Task: estimate the r2SCAN result for an In atom (neighbours O at 2.09, 2.10, 2.11, 2.11 and 2.18 Å; nearest metal In at 3.05 Å; 2.42 Å from the defect) at an O vacancy (charge +2; the missing O was bonded to 2 In, 1 Ga and 1 Zn; nearest metals Ga at 2.2 Å, Zn at 2.4 Å, In at 2.4 Å, In at 3.0 Å and Zn at 3.4 Å) in amorphous InGaZnO4 (remark: not checked against measurements; a learned potential made the glass; without the cell's charged background, about 0.2 eV higher per unit of positive charge; with the core hole its sign may differ).
Answer: initial-state chemical shift of the In 1s binding energy from its mean in the defect-free film 0.06 eV and initial-state In 1s core-level binding energy shift relative to the same atom in the defect-free structure 0.48 eV

Task: estimate the rev-vdW-DF2 result for the decomposition step of surface-bound cyclic C(CHCH2)CHCHCHCH to cyclic C(CHCH)CHCHCHCH plus adsorbed H on Ni(111) (remark: this method missed its lab check).
Answer: barrier height from the adsorbed reactant to the transition state 0.61 eV

Task: estimate the r2SCAN-D4//PBE0-D3(BJ) result for the gas-phase reaction MnF2 → MnF + F.
Answer: reaction enthalpy for bond cleavage at 298 K 538.4 kJ/mol

Task: estimate the scalar-relativistic CCSD(T) result for an isolated neutral Mn–Sr atom pair (state: lowest found, energy reference: free atoms) (remark: not checked against measurements).
Answer: interatomic potential energy U(r) at r = 0.35 Å 4352.6 eV, interatomic potential energy U(r) at r = 0.4 Å 2991.2 eV, interatomic potential energy U(r) at r = 0.45 Å 2140.6 eV, interatomic potential energy U(r) at r = 0.5 Å 1574.6 eV, interatomic potential energy U(r) at r = 0.6 Å 890.3 eV and interatomic potential energy U(r) at r = 0.7 Å 525.7 eV

Task: estimate the transition-state theory on r2SCAN+rVV10 result for MoCl5 adsorbed on a full inhibitor layer of butyltrihydroxysilane (bound by Si(nBu)(OH)3 + H* → SiC4H11O2* + H2O; 2.8 per nm²), less one molecule per cell, on amorphous SiO2 surface with an OH density of 4.1 nm⁻² (1.45 nm² surface unit cell) (remark: not checked against measurements; one patch of a glass that a learned potential made; the slab has a lower form; with estimated vibrations).
Answer: Ea(molecular desorption, 400 °C) in the Arrhenius rate law 1.37 eV, log₁₀ of the Arrhenius prefactor for desorption of the intact molecule, in s⁻¹, at 400 °C 18.7, lg(k_des/s⁻¹), molecular desorption, T = 250 °C 5.5, lg(k_des/s⁻¹), molecular desorption, T = 400 °C 8.4 and lg(k_des/s⁻¹), molecular desorption, T = 550 °C 10.3

Task: estimate the r2SCAN result for the Σ3 (11-1)/(-1-15)[1-10] asymmetric tilt grain boundary in rock-salt TiN (remark: a lower structure may exist).
Answer: smallest distance between two N atoms 2.85 Å, smallest distance between an nitrogen atom and any titanium atom 1.96 Å and smallest distance between two Ti atoms 2.85 Å

Task: estimate the r2SCAN ΔSCF on r2SCAN+rVV10 geometries result for a C atom (bonded to 3 H and Zn, and to Ni of the surface) of intact adsorbed ZnMe2 on clean NiSi(010) surface (indexed in Pnma with b as the shortest axis) (adsorbate coverage of 0.89 per nm²) (remark: not checked against measurements; the thin slab distorts; the surface is metastable, as it has a lower form; at best metastable, as a reacted form is lower).
Answer: core-level C 1s binding-energy shift (relative to C bonded to 3 H and Zn in gaseous ZnMe2, after adding the adsorbate-free surface's work function) -1.69 eV, initial-state part of the C 1s shift (relative to C bonded to 3 H and Zn in gaseous ZnMe2, after adding the adsorbate-free surface's work function) 1.06 eV and final-state (screening) part of the C 1s shift (relative to C bonded to 3 H and Zn in gaseous ZnMe2, after adding the adsorbate-free surface's work function) -2.75 eV

Task: estimate the HSE06 result for a C dangling bond (backed by three Si, a C adatom on the hollow site) near the interface of SiO2 on the polar faces of 4H-SiC (model 4) (0.4 Å into the amorphous SiO2 from interface 1, the Si face, (0001), of 4H-SiC against SiO2) (remark: one site in one model).
Answer: total spin magnetisation in charge state +1 0.00 Bohr magnetons, closest-neighbor bond length of the C atom, to Si, charge state +1 2 Å and IAO atomic charge of C for the defect in charge state +1 -0.44 e

Q: What does r2SCAN+rVV10//rev-vdW-DF2 give for CCHCHCHCC adsorbate on Al3Ti(110), Al-terminated (remark: the same calculation in rev-vdW-DF2 missed its lab check)?
A: The formation energy (reference species: CH4(g), H2(g)) is 9.24 eV.

Task: estimate the r2SCAN+rVV10 result for hexafluoroacetylacetone (enol) adsorbed on amorphous HfO2 with 6.7 OH per nm² (coverage 0.84 per nm², reacted: split into C5HO2F6 (on Hf) and H (on O), 1 O-H bond opened) (remark: not checked against measurements; one small patch, and a learned potential made the glass; other products may be lower).
Answer: reaction energy for chemisorption from the gas, with reaction at the surface (negative = exothermic) -1.82 eV

Q: What does HSE06 + Boltzmann transport with a constant relaxation time give for LaCuAl3 (I4mm) (r2SCAN structure) (remark: the same calculation in r2SCAN missed its lab check on Hall coefficients for a constant mean free path)?
A: The normal Hall coefficient at 295 K (low field along a, negative for n-type conduction) is 1.96 ×10⁻¹⁰ m³/C, the weak-field ordinary Hall constant at 295 K for a c-axis field (positive if hole-like) is 0.508 ×10⁻¹⁰ m³/C and the direction-averaged ordinary low-field Hall coefficient RH at 295 K (negative for electrons) is 1.47 ×10⁻¹⁰ m³/C.

Q: What does PBEsol give for the band of the antisymmetric B-Cl stretch of Cl bonded to B (one mode per cell) at the reacting site after the step BCl3(g) → BCl2* + Cl* (at the two atoms of one dimer (bare Si and bare Si)) on Si(001)-(2×1):H surface (termination intact outside the sites involved) (2.4 nm² supercell) (remark: not checked against measurements; the product may have lower forms)?
A: The integrated IR absorption intensity per cell, polarised along the surface normal is 15 km/mol.

Task: estimate the rev-vdW-DF2 result for gaseous Cu2(C7H12N3)2 (C7H12N3 has SMILES C1CN=C2[N-]CCCN2C1) (from the crystal with space group P21/c, 2 formula units per primitive cell).
Answer: μ 0.00 D, lowest harmonic vibrational frequency 11 cm⁻¹, Cu-N bond length (avg.) 1.861 Å and mean bridged Cu-Cu distance 2.425 Å

Task: estimate the DD-PBE0 result for hydrogen interstitial defect in amorphous In-Ga-Zn oxide of metal composition In:Ga:Zn = 2:1:1 (mean over sites, Fermi level at the conduction band minimum, against ½H2) (remark: a learned potential made the glass; not checked against measurements; some of its traps are shallow in r2SCAN, and may ionise in a larger cell).
Answer: E_form, charge state -1 0.41 eV

Q: What does PBEsol ΔSCF on r2SCAN+rVV10 geometries give for a surface Ru atom (bonded to 9 Ru, and to F of the adsorbate; level with the adsorbate-free surface's top heavy atom) beside intact adsorbed SiMe3F on pristine Ru(0001) (adsorbate coverage of 0.99 per nm²) (remark: its lab check passed, but had no case like this; at best metastable, as a reacted form is lower)?
A: The Ru 3d5/2 core-electron binding energy (CEBE) from EF on a scale anchored to one measured line is 279.76 eV and the binding energy offset of the ruthenium 3d5/2 photoemission peak from the substrate's own peak is -0.23 eV.

Q: What does r2SCAN+rVV10 give for the tetragonal (P42/nmc) phase of HfO2 doped with Be on 6.25% of cation sites, with 3.12% of the O sites vacant for charge compensation (0 GPa, Hf30Be2O62 quasirandom supercell, single configuration) (remark: the tetragonal cell is distorted, and is tetragonal only on average)?
A: The unit-cell volume per cation site is 32.83 Å^3.

Q: What does HSE06 give for vanadium on Mo's site in free-standing monolayer 2H-MoS2?
A: The q at EF = E_VBM + Eg/2 is -1 e, the largest stable q (signed) is 0.00 e and the lower limit of the stable charge-state range is -1 e.

Task: estimate the r2SCAN + SOC + Boltzmann transport with a constant mean free path result for C40 TaGe2 (relaxed using the r2SCAN functional) (remark: not checked against measurements).
Answer: transverse orbital magnetoresistance Δρ/ρ at Bλ = 100 T nm (averaged over three axes) 1.5 %, transverse orbital magnetoresistance Δρ/ρ at Bλ = 1000 T nm (averaged over three axes) 39 %, longitudinal orbital magnetoresistance Δρ/ρ at Bℓ = 100 T nm, averaged over three axes 0.62 % and longitudinal orbital magnetoresistance Δρ/ρ at Bℓ = 1000 T nm, averaged over three axes 15 %

Q: What does r2SCAN-D4/SMD//B3LYP-D4 with 12 explicit outer waters give for the substitution step from [TeOF(OH)4]⁻ to [TeOF2(OH)3]⁻ in water (HF consumed, H2O released) (remark: not checked against measurements, and ωB97M-V/SMD's mean absolute error on binding constants is 1.8 log units)?
A: The log10(Keq) at T = 25 °C is -2.0.

Q: What does rev-vdW-DF2//r2SCAN+rVV10 give for the reaction [S]* + Hf(NMe2)4 → NMe2* + [S]Hf(NMe2)3 (Hf(NMe2)4 = tetrakis(dimethylamido)hafnium) at a full inhibitor layer of butanethiol (bound by BuSH → C4H9* + S* + ½ H2; 2.7 per nm²), less one molecule per cell, on bare W(110) surface (1.48 nm² surface unit cell) (remark: not checked against measurements)?
A: The overall energy change of reaction from isolated reactants to isolated products is 3.13 eV.

Q: What does HSE06 give for polar orthorhombic (Pca21) ZrO2 with Y on 3.12% of the cation sites, Sc on 3.12% of the cation sites and compensating vacancies on 1.56% of the O sites (stress-free, one quasi-random Zr30YScO63 cell) (remark: not checked against measurements)?
A: The average ion-clamped dielectric constant ε∞ is 4.61.

Task: estimate the optB88-vdW//r2SCAN+rVV10 result for the reaction OH* + phenol → OPh* + H2O on amorphous Al2O3 surface with an OH density of 7.2 nm⁻² (1.11 nm² surface unit cell) (remark: r2SCAN+rVV10 missed its lab check on barriers; includes a surface proton's move; one patch of a glass that a learned potential made; the slab has a lower form).
Answer: ETS − EIS, with the adsorbed state as initial state (IS) 0.86 eV

Task: estimate the ωB97X-D3(BJ) result for the gas-phase oxidative-addition TS for PtCl2(CO)2 + CH4 → PtH(CH3)Cl2(CO)2 (singlet reaction channel).
Answer: abs(ν_imag) 917 cm⁻¹ and overall charge on the first reactant's atoms by Hirshfeld (stockholder) partitioning -0.08 e

Task: estimate the r2SCAN-D4/SMD//B3LYP-D4 result for the aqueous cleavage of the Si-N bond of Si(NH2)3-NHSiH3 (a cluster model of silicon nitride) by acetic acid (3 further explicit waters, etchant at 1 mol/L, an alternative to the lowest path found, associative path) (remark: this method missed its lab check; ωB97M-V's Si-N barriers are far below those from measured etch rates).
Answer: ΔG‡(25 °C, largest rise from reactants or any earlier minimum) 98.3 kJ/mol

Task: estimate the r2SCAN+rVV10//rev-vdW-DF2 result for PH3/IrSi(011), Si-terminated, axes b < a < c (remark: the same calculation in rev-vdW-DF2 missed its lab check on binding energies).
Answer: harmonic-oscillator adsorption free energy at 10 Pa, 200 °C -0.21 eV, harmonic-oscillator adsorption free energy at 10 Pa, 300 °C 0.04 eV and harmonic-oscillator adsorption free energy at 10 Pa, 400 °C 0.28 eV

Task: estimate the r2SCAN+rVV10 result for the reaction [C2F3O2]* + Ru(tmm)(CO)3 → [C2F3O2]Ru(tmm)(CO)2* + CO (Ru(tmm)(CO)3 = tricarbonyl(trimethylenemethane)ruthenium) at a full inhibitor layer of CF3COOH (bound by CF3COOH + NH2* → C2O2F3* + NH3; 3.4 per nm²) on amorphous Si3N4 surface with 4.3 NH2 nm⁻² and 4.3 NH nm⁻² (1.16 nm² surface unit cell) (remark: not checked against measurements; its edge-sharing tetrahedra may be unusually reactive; one patch of a glass that a learned potential made; the slab has a lower form).
Answer: E(adsorbed products) − E(separated reactants) 1.02 eV and overall energy change of reaction from isolated reactants to isolated products 1.20 eV

Q: What does PBEsol ΔSCF on r2SCAN+rVV10 geometries give for a C atom (in C4F5; bonded to 2 F and 2 C; one of 2 alike) of reacted octafluorocyclobutane (split into F (on Ti), C4F5 (on Ti) and 2 × F (on Si and Ti)) on clean C54-TiSi2(001) (adsorbate coverage of 0.64 per nm²) (remark: its lab check passed, but had no case like this; the thin slab distorts; the surface is metastable, as it has a lower form; other products may be lower)?
A: The C 1s core-electron binding energy (CEBE) from EF on a scale anchored to one measured line is 288.93 eV.

Q: What does harmonic transition-state theory on RPBE//rev-vdW-DF2 give for the reaction SiHOCH3* → CH3O* + SiH* on Si-terminated TaSi2(10-12) (remark: the surface itself rearranges)?
A: The log10 k_fwd (s⁻¹) at 200 °C is 9.9, the log10 k_fwd (s⁻¹) at 300 °C is 10.3 and the log10 k_fwd (s⁻¹) at 400 °C is 10.7.

Q: What does binary-encounter-Bethe (BEB) theory on Hartree-Fock orbitals with an ωB97M-V threshold give for gaseous TiF3(NH3) (name: amminetrifluorotitanium) (remark: not checked against measurements; Hartree-Fock's electronic state may differ from DFT's)?
A: The total cross section for ionization by electron impact at 8 eV is 0.000513 Å², the total cross section for ionization by electron impact at 10 eV is 0.0851 Å², the total cross section for ionization by electron impact at 12 eV is 0.168 Å², the total cross section for ionization by electron impact at 15 eV is 0.274 Å², the total cross section for ionization by electron impact at 20 eV is 1.35 Å² and the total cross section for ionization by electron impact at 30 eV is 4.00 Å².

Task: estimate the r2SCAN result for the vacancy-C pair (V(O)–C(O)) in ordered Hf0.5Zr0.5O2 (#7) (polar orthorhombic phase, alternating Hf and Zr (001) planes, charge state -2, at the O site coordinated by 2 Hf (2.13–2.25 Å) and 2 Zr (2.13–2.26 Å) and the O site coordinated by 2 Hf (2.12–2.24 Å) and 2 Zr (2.15–2.26 Å)).
Answer: Bader atomic charge at a single Zr site (distance to defect centre: 1.7 Å) 2.25 e, Bader atomic charge at a single Zr site (distance to defect centre: 1.8 Å) 2.30 e, Bader atomic charge at a single O site (distance to defect centre: 2.7 Å) -1.32 e, Bader atomic charge at a single O site (distance to defect centre: 2.8 Å) -1.36 e, Bader atomic charge at a single O site (distance to defect centre: 2.9 Å) -1.33 e and mean Bader charge on 3 O atoms at 3.0 Å from the defect centre -1.35 e

Task: estimate the ωB97X-D3(BJ) result for gaseous CF3CH2CF3⁻ (doublet, rearranged, anion of: 1,1,1,3,3,3-hexafluoropropane) (remark: the ion is at best metastable).
Answer: ZPE correction 1.360 eV

Task: estimate the r2SCAN result for PtAl2 (Fm-3m) (fluorite-type structure, in shear on (001) along [100], other stresses relaxed).
Answer: linear-elastic shear modulus 50 GPa